Relaxed structures from a DFT study of the P vacancy at the P core of the perfect 60° dislocation in InP (F-43m)

They can include metastable forms and reference structures, such as a clean host or a free molecule. Learned potentials proposed many of the starting structures, and made any amorphous part.

The defect in the dipole's cell (In288P287, charge +1), relaxed in r2SCAN:
575
Lattice="19.6787 -20.5315 -0.9592 23.5939 20.5315 0.4259 0 0 16.707" pbc="T T T"
P 25.76 -0.477 -0.326
P 23.936 -3.854 -0.042
In 19.049 -2.983 -0.019
In 26.348 -2.995 -0.038
P 21.715 -7.263 0.135
In 24.121 -6.416 0.106
P 16.694 -3.865 0.092
P 31.579 -3.574 0.103
P 21.519 -17.54 0.188
In 16.814 -16.694 0.25
In 23.974 -16.664 0.173
P 24.138 -14.097 0.213
In 26.581 -13.265 0.224
P 26.644 -10.678 0.2
In 21.781 -9.825 0.201
In 29.077 -9.809 0.235
P 29.093 -7.196 0.156
In 16.89 -6.412 0.238
In 31.52 -6.23 0.205
P 16.957 -14.14 0.32
In 19.349 -13.249 0.251
P 19.382 -10.691 0.258
In 14.613 -9.822 0.429
In 34.209 -2.896 0.407
P 12.24 -10.701 0.534
P 14.527 -7.281 0.484
In 12.022 -3.136 0.488
In 9.818 -6.624 0.63
P 42.147 -0.476 0.561
In 37.484 0.432 0.602
P 7.407 -7.343 0.744
P 35.01 -0.419 0.684
P 9.758 -4.141 0.79
P 38.006 2.953 0.757
In 5.353 -2.935 0.913
In 33.452 4.066 0.936
In 35.859 7.311 0.886
P 33.444 6.572 0.996
P 6.052 -0.447 1.05
In 1.325 0.459 1.064
P 31.095 3.179 1.067
In 31.014 10.674 1.095
In 8.593 0.325 1.218
P 9.184 2.875 1.181
In 28.662 7.344 1.172
P 28.618 9.867 1.199
In 11.723 3.614 1.336
P 11.766 6.249 1.303
P 26.312 6.416 1.305
In 14.182 7.203 1.341
P 14.206 9.816 1.275
P 21.486 9.806 1.344
In 16.644 10.666 1.334
In 23.886 10.687 1.304
P 16.725 13.248 1.331
P 23.954 13.242 1.337
In 26.348 14.146 1.285
In 26.45 3.873 1.362
P 19.113 6.383 1.397
In 21.521 7.246 1.378
In 19.172 14.086 1.363
P 19.4 16.649 1.424
P 26.543 16.695 1.374
In 21.858 17.538 1.418
P 16.853 2.95 1.486
P 24.108 2.953 1.481
In 19.27 3.822 1.498
P 14.898 -0.536 1.609
P 29.321 -0.424 1.726
In 17.289 0.406 1.675
In 24.536 0.423 1.731
P 22.172 -0.471 1.752
In 22.68 -2.997 2.026
In 31.428 0.852 2.017
P 20.299 -3.863 2.068
P 27.682 -3.808 2.086
In 30.123 -2.898 2.129
P 25.376 -7.249 2.207
In 20.5 -6.416 2.222
In 27.798 -6.386 2.225
In 15.469 -3.027 2.165
P 17.939 -17.577 2.333
In 20.357 -16.667 2.282
P 20.524 -14.107 2.336
In 22.939 -13.237 2.302
P 22.991 -10.671 2.293
P 30.276 -10.727 2.341
In 25.413 -9.824 2.28
P 18.121 -7.286 2.304
P 32.732 -7.169 2.317
In 15.814 -13.265 2.421
In 18.199 -9.835 2.354
P 15.826 -10.73 2.459
In 35.204 -6.394 2.457
P 35.394 -3.815 2.503
In 11.057 -9.891 2.641
In 13.315 -6.364 2.576
In 37.913 -2.997 2.559
P 11.006 -7.374 2.718
P 13.13 -3.788 2.686
P 38.573 -0.491 2.685
In 41.028 0.423 2.658
In 6.311 -6.414 2.848
In 34.057 0.678 2.812
In 8.833 -3.012 2.874
In 36.953 3.916 2.86
P 6.445 -3.879 2.958
P 34.561 3.159 2.999
P 37.014 6.443 2.954
P 9.912 -0.718 3.088
P 2.451 -0.436 3.147
In 4.919 0.455 3.135
In 32.264 7.38 3.1
P 5.477 2.988 3.218
In 29.921 4.045 3.168
P 29.875 6.554 3.246
P 32.227 9.895 3.169
In 7.983 3.802 3.26
P 8.095 6.383 3.285
In 13.003 10.739 3.348
In 27.454 10.732 3.299
In 10.552 7.189 3.365
In 25.118 7.28 3.397
P 17.855 9.793 3.428
P 25.075 9.83 3.385
In 20.278 10.654 3.433
P 20.359 13.22 3.448
P 27.505 13.272 3.356
In 22.776 14.102 3.43
P 13.087 2.794 3.497
P 27.649 3.007 3.456
P 15.436 6.348 3.452
P 22.737 6.391 3.468
In 17.87 7.217 3.477
P 22.999 16.659 3.5
In 25.415 17.584 3.462
P 20.518 2.958 3.603
In 15.557 3.772 3.551
In 22.901 3.838 3.558
In 13.934 0.388 3.723
P 18.56 -0.474 3.797
In 20.936 0.42 3.806
In 28.083 0.497 3.778
P 25.765 -0.475 3.854
P 23.941 -3.853 4.141
In 19.081 -2.994 4.136
In 26.353 -2.993 4.142
P 16.739 -3.907 4.227
In 23.97 -16.662 4.346
P 21.718 -7.263 4.32
P 29.091 -7.193 4.331
In 24.123 -6.415 4.286
P 31.577 -3.573 4.279
P 21.517 -17.538 4.365
In 16.812 -16.692 4.434
P 24.134 -14.094 4.391
In 26.575 -13.257 4.408
In 19.346 -13.249 4.431
P 19.382 -10.691 4.443
P 26.641 -10.672 4.378
In 21.781 -9.825 4.383
In 29.074 -9.804 4.413
In 16.925 -6.455 4.399
In 31.519 -6.229 4.381
P 16.954 -14.138 4.507
In 14.634 -9.899 4.546
P 14.575 -7.371 4.54
In 34.207 -2.896 4.584
P 12.243 -10.719 4.707
P 42.153 -0.475 4.739
In 9.839 -6.573 4.826
In 37.479 0.433 4.781
P 7.427 -7.312 4.926
P 35.005 -0.418 4.862
P 38.004 2.954 4.936
P 9.747 -4.065 4.971
In 12.029 -3.078 4.98
In 5.353 -2.934 5.029
In 8.648 0.276 5.026
In 33.451 4.059 5.11
In 35.857 7.295 5.058
P 6.094 -0.458 5.192
In 1.335 0.458 5.247
P 31.094 3.173 5.242
P 33.441 6.564 5.17
P 9.192 2.838 5.335
In 28.666 7.354 5.346
In 31.025 10.698 5.27
P 28.628 9.88 5.374
In 26.346 14.147 5.449
In 11.722 3.608 5.541
In 26.451 3.876 5.538
P 11.765 6.242 5.468
P 26.316 6.421 5.48
In 14.18 7.199 5.528
P 14.206 9.812 5.451
P 21.484 9.804 5.52
In 16.644 10.663 5.512
In 23.884 10.686 5.477
P 16.725 13.246 5.507
P 23.952 13.242 5.509
In 19.173 14.086 5.54
P 26.543 16.697 5.529
P 19.112 6.378 5.575
In 21.52 7.244 5.553
P 19.403 16.648 5.602
In 21.862 17.539 5.599
P 16.856 2.93 5.665
P 24.11 2.954 5.657
In 19.27 3.818 5.673
P 14.976 -0.582 5.866
P 22.166 -0.469 5.933
P 29.321 -0.426 5.904
In 17.344 0.392 5.864
In 24.533 0.423 5.908
In 22.675 -2.996 6.206
In 31.428 0.85 6.201
P 20.29 -3.857 6.254
P 27.684 -3.808 6.266
In 15.571 -3.105 6.324
In 30.125 -2.899 6.308
P 25.377 -7.249 6.387
In 20.496 -6.412 6.404
In 27.799 -6.385 6.404
P 17.941 -17.581 6.511
In 20.357 -16.665 6.46
P 20.523 -14.106 6.515
In 22.939 -13.238 6.482
P 22.993 -10.672 6.473
P 30.276 -10.729 6.513
In 18.191 -9.835 6.538
In 25.413 -9.823 6.461
P 18.115 -7.284 6.498
P 32.731 -7.168 6.492
In 15.809 -13.245 6.606
P 15.807 -10.704 6.65
In 35.204 -6.394 6.633
In 13.431 -6.704 6.693
P 35.393 -3.815 6.679
In 37.912 -2.997 6.734
In 11.036 -9.926 6.81
P 13.379 -4.213 6.758
In 41.028 0.421 6.833
P 11.017 -7.415 6.882
P 38.573 -0.492 6.861
In 6.266 -6.464 7.027
In 34.057 0.679 6.992
In 36.954 3.919 7.038
P 6.286 -3.93 7.134
In 8.657 -3.188 7.079
P 11.619 -1.215 7.076
P 37.014 6.446 7.133
P 9.494 -0.759 7.218
P 34.561 3.161 7.177
P 2.493 -0.436 7.316
In 4.977 0.453 7.293
In 29.917 4.038 7.343
In 32.256 7.363 7.274
P 32.209 9.875 7.343
P 5.479 2.99 7.39
In 7.983 3.778 7.408
P 29.866 6.546 7.421
P 8.1 6.367 7.452
In 10.553 7.187 7.535
In 13.003 10.741 7.522
In 27.441 10.713 7.474
P 27.466 13.248 7.531
P 27.645 3.003 7.632
P 15.446 6.35 7.627
P 22.734 6.388 7.644
In 25.114 7.273 7.573
P 17.86 9.799 7.605
P 25.064 9.82 7.56
In 20.283 10.659 7.61
P 20.366 13.225 7.624
In 22.784 14.108 7.606
In 25.444 17.586 7.635
P 13.107 2.839 7.657
In 15.557 3.766 7.728
In 22.9 3.836 7.734
In 17.873 7.224 7.655
P 23.019 16.664 7.675
In 13.575 0.311 7.82
P 20.517 2.96 7.78
P 18.556 -0.469 8.004
P 25.761 -0.477 8.031
In 20.933 0.422 7.992
In 28.079 0.493 7.954
P 23.938 -3.853 8.32
In 19.085 -2.988 8.337
In 26.35 -2.995 8.319
P 21.519 -17.539 8.54
In 23.973 -16.665 8.523
P 21.716 -7.262 8.499
P 29.092 -7.195 8.509
In 24.122 -6.415 8.465
P 16.744 -3.889 8.462
P 31.578 -3.574 8.457
In 16.812 -16.693 8.608
P 24.137 -14.098 8.567
In 26.582 -13.268 8.579
In 19.346 -13.248 8.611
P 19.381 -10.69 8.622
P 26.643 -10.68 8.554
In 21.78 -9.824 8.561
In 29.075 -9.808 8.589
In 16.917 -6.438 8.592
In 31.52 -6.23 8.558
P 16.954 -14.14 8.681
In 12.071 -3.232 8.71
In 14.638 -9.9 8.779
P 14.581 -7.376 8.826
In 34.208 -2.896 8.761
P 12.241 -10.714 8.884
P 42.162 -0.473 8.91
In 9.826 -6.615 8.986
P 35.007 -0.419 9.039
In 37.481 0.431 8.957
P 7.411 -7.333 9.096
P 9.767 -4.114 9.113
P 38.005 2.953 9.113
In 35.856 7.299 9.238
In 5.351 -2.932 9.258
In 33.45 4.059 9.288
P 33.44 6.566 9.348
P 6.121 -0.45 9.38
In 8.656 0.379 9.361
In 1.348 0.455 9.408
P 31.093 3.173 9.419
In 31.016 10.68 9.45
P 9.226 2.901 9.508
In 28.662 7.346 9.525
P 11.773 6.272 9.643
P 14.21 9.825 9.625
P 28.619 9.87 9.551
In 26.346 14.148 9.635
In 11.784 3.649 9.718
In 26.449 3.873 9.715
P 26.312 6.416 9.658
In 14.194 7.215 9.699
In 21.522 7.247 9.73
P 21.487 9.807 9.697
In 16.648 10.671 9.687
In 23.886 10.688 9.656
P 23.952 13.244 9.688
P 16.728 13.253 9.683
In 19.176 14.09 9.715
P 26.54 16.7 9.723
P 16.857 2.956 9.842
P 24.107 2.954 9.835
P 19.116 6.385 9.752
P 19.407 16.652 9.776
In 21.867 17.542 9.769
In 19.27 3.823 9.851
P 14.881 -0.535 9.956
In 17.251 0.41 10.027
P 22.166 -0.469 10.112
P 29.319 -0.427 10.081
In 24.532 0.424 10.087
P 20.297 -3.856 10.444
P 27.681 -3.81 10.444
In 22.678 -2.995 10.389
In 31.426 0.849 10.375
In 15.462 -3.028 10.495
In 30.123 -2.9 10.484
In 20.357 -16.667 10.636
In 25.414 -9.828 10.637
P 25.376 -7.252 10.565
In 20.498 -6.411 10.585
In 27.798 -6.388 10.581
P 17.939 -17.575 10.69
P 20.523 -14.107 10.693
In 22.94 -13.238 10.658
P 22.991 -10.672 10.651
P 30.279 -10.725 10.691
In 18.196 -9.83 10.719
P 18.12 -7.279 10.681
P 32.734 -7.166 10.669
In 15.816 -13.27 10.789
P 15.829 -10.738 10.843
In 35.207 -6.391 10.81
In 13.343 -6.444 10.871
P 13.158 -3.908 10.902
P 35.397 -3.813 10.856
In 37.918 -2.995 10.911
In 11.049 -9.901 10.988
P 38.578 -0.489 11.037
In 41.035 0.424 11.007
P 11.006 -7.387 11.065
In 6.286 -6.447 11.206
In 34.056 0.677 11.168
In 36.952 3.915 11.215
P 6.38 -3.91 11.319
In 8.78 -3.172 11.254
P 37.013 6.442 11.309
P 34.56 3.158 11.354
P 9.538 -0.724 11.47
P 2.484 -0.438 11.487
In 4.964 0.451 11.478
In 29.918 4.04 11.52
In 32.26 7.372 11.452
P 32.22 9.886 11.521
P 5.485 2.986 11.565
In 7.989 3.782 11.603
P 8.106 6.369 11.63
P 29.87 6.549 11.599
In 10.56 7.192 11.719
P 25.068 9.824 11.738
In 13.006 10.743 11.7
In 27.446 10.72 11.652
P 27.483 13.258 11.709
P 13.148 2.849 11.814
P 27.646 3.004 11.81
P 15.456 6.38 11.803
P 22.735 6.389 11.821
In 17.881 7.239 11.831
In 25.115 7.275 11.75
P 17.864 9.811 11.781
In 20.286 10.665 11.786
P 20.364 13.228 11.801
In 22.781 14.108 11.784
In 25.424 17.587 11.818
In 15.558 3.8 11.9
In 22.897 3.836 11.912
P 23.006 16.664 11.852
In 13.605 0.276 12.007
P 20.514 2.963 11.958
In 28.079 0.494 12.132
P 18.529 -0.457 12.154
P 25.761 -0.477 12.209
In 20.909 0.421 12.158
P 23.937 -3.853 12.502
In 19.039 -2.977 12.495
In 26.349 -2.995 12.498
In 24.12 -6.415 12.643
P 16.69 -3.868 12.604
P 31.579 -3.574 12.633
P 21.523 -17.542 12.714
In 23.977 -16.666 12.699
P 24.141 -14.099 12.741
P 26.646 -10.681 12.73
In 21.779 -9.823 12.74
P 21.714 -7.261 12.681
P 29.094 -7.197 12.686
In 31.521 -6.23 12.735
P 11.364 -0.631 12.714
In 16.812 -16.689 12.793
In 26.585 -13.269 12.756
In 19.345 -13.246 12.789
P 19.379 -10.687 12.806
In 29.078 -9.809 12.768
In 16.9 -6.415 12.758
P 16.953 -14.135 12.877
In 14.625 -9.868 12.918
P 14.554 -7.34 12.916
In 34.209 -2.896 12.937
P 12.241 -10.713 13.057
In 12.041 -3.058 13.116
P 42.163 -0.476 13.085
In 37.482 0.433 13.133
In 9.824 -6.598 13.179
P 35.007 -0.418 13.216
P 7.413 -7.332 13.279
P 9.774 -4.105 13.339
P 38.005 2.955 13.292
In 5.343 -2.943 13.421
In 35.857 7.301 13.411
In 33.451 4.06 13.464
P 33.441 6.566 13.523
P 6.042 -0.462 13.582
In 8.575 0.349 13.585
In 1.348 0.454 13.585
P 31.094 3.174 13.596
In 31.017 10.683 13.625
P 9.207 2.874 13.696
In 28.662 7.346 13.701
P 28.62 9.87 13.728
In 11.765 3.613 13.846
P 11.772 6.254 13.819
P 26.312 6.416 13.835
P 14.209 9.825 13.804
In 23.885 10.687 13.833
In 26.342 14.143 13.81
In 26.448 3.871 13.892
P 19.118 6.39 13.928
In 14.186 7.214 13.873
In 21.524 7.249 13.907
P 21.487 9.809 13.874
In 16.647 10.672 13.864
P 23.949 13.242 13.864
P 16.728 13.253 13.861
In 19.176 14.09 13.894
P 26.535 16.692 13.892
P 16.858 2.96 14.013
P 24.105 2.952 14.012
In 19.267 3.829 14.027
P 19.406 16.651 13.955
In 21.865 17.54 13.951
P 14.922 -0.504 14.207
In 17.275 0.409 14.213
P 22.153 -0.468 14.282
P 29.323 -0.426 14.257
In 24.522 0.42 14.26
P 20.266 -3.85 14.606
P 27.685 -3.81 14.619
In 22.655 -2.996 14.559
In 31.429 0.85 14.552
P 25.38 -7.252 14.738
In 15.483 -3.001 14.683
In 30.126 -2.9 14.661
In 20.362 -16.67 14.811
In 22.943 -13.241 14.831
P 22.997 -10.675 14.824
In 25.417 -9.827 14.811
P 32.731 -7.169 14.848
In 20.479 -6.404 14.758
In 27.801 -6.387 14.757
P 17.946 -17.585 14.863
P 20.529 -14.11 14.865
P 30.278 -10.734 14.871
In 18.18 -9.818 14.893
P 18.094 -7.266 14.853
In 15.802 -13.221 14.968
P 15.793 -10.675 15.022
In 13.398 -6.556 15.043
In 35.204 -6.394 14.987
P 35.394 -3.816 15.033
P 13.262 -4.061 15.1
In 37.912 -2.997 15.087
In 11.042 -9.913 15.162
P 11.022 -7.407 15.236
P 38.577 -0.493 15.212
In 41.034 0.418 15.181
In 34.059 0.681 15.346
In 6.273 -6.457 15.383
In 8.712 -3.172 15.446
In 36.954 3.925 15.393
P 6.326 -3.926 15.503
P 34.562 3.164 15.532
P 37.012 6.453 15.488
In 32.259 7.367 15.628
P 11.558 -1.122 15.748
P 2.458 -0.436 15.679
In 4.927 0.456 15.673
P 5.475 2.987 15.746
In 29.918 4.039 15.697
P 32.215 9.878 15.697
P 9.431 -0.718 15.756
In 7.982 3.774 15.782
P 8.102 6.364 15.81
P 29.869 6.547 15.776
In 27.443 10.715 15.829
In 10.558 7.177 15.89
In 25.115 7.273 15.927
P 25.065 9.821 15.915
In 13.003 10.74 15.878
P 27.471 13.25 15.887
P 13.115 2.9 16.006
P 27.646 3.003 15.986
P 15.452 6.373 15.979
P 22.734 6.388 15.999
In 17.878 7.236 16.006
P 17.863 9.809 15.958
In 20.286 10.664 15.964
P 20.366 13.227 15.979
In 22.784 14.107 15.963
P 23.013 16.663 16.032
In 25.436 17.582 15.999
P 20.514 2.961 16.134
In 15.565 3.794 16.071
In 22.897 3.836 16.089
In 13.526 0.376 16.194
P 18.548 -0.463 16.339
In 20.924 0.422 16.345
In 28.079 0.493 16.306
